compound & space group & functional & E_f [eV/atom] \\
\hline
Ir2AsO5 & C2/m, #12 & r2SCAN+rVV10 & -0.92 \\
ZrAl2O5 & P-1, #2 & r²SCAN & -3.35 \\
Gd2SiO5 (gadolinium oxyorthosilicate) & P2_1/c, #14 & r²SCAN & -3.57 \\
ZrSr2Se4 & P-62m, #189 & r²SCAN & -1.98 \\
Cu2Ni3O5 & C2/m & r2SCAN+U & -1.02 \\
Bi2PoTe2 & C2/m & r2SCAN+rVV10 & -0.24 \\
Ca2SnN2 & Cmce & r²SCAN & -0.82 \\
MgKSb & P4/nmm, #129 & HSEsol & -0.70 \\
ZrNiMgO4 & Pmma, #51 & r2SCAN+U & -2.82 \\
TaLaRa2O6 & R-3, #148 & r²SCAN & -3.32 \\
Mn2SbAs & P-6m2, #187 & r²SCAN & -0.30 \\
Ni2Sb2Se5 & P3m1, #156 & r2SCAN+rVV10 & -0.27 \\